DFT results

Pb3Si13 (space group R3m) (at 6 GPa) was studied in v2-sregTM, where its calculated bandgap energy equals 0.00 eV. Ta₂CoSi₂ (space group P4/mbm, #127) was studied in r2SCAN meta-GGA, where its cell volume per atom equals 14.0 Å³ per atom. Ru₂BiO₆ (space group P-31m, #162) ((0001) biaxial strain, ε∥ = +3%, ε⊥ = 0) was studied in OFR2 (remark: doubtful: the average over energy may be far from the value at the Fermi level itself, and can even change the other way), where its DOS within ~0.2 eV of EF equals 0.780 states/eV per atom. Within GW (G₀W₀@PBE), calcium disulphide (space group C2/c, #15) is found to have a calculated bandgap energy of 2.76 eV.